- tetragonal Zr2TiCu (110) surface (P4/mmm), 10.8 Å slab: r2SCAN work function 3.86 eV
- orthorhombic RhPtPd2Ga2 (110) surface (Pmc2_1), 10.8 Å slab: LDA calculated band gap 0.00 eV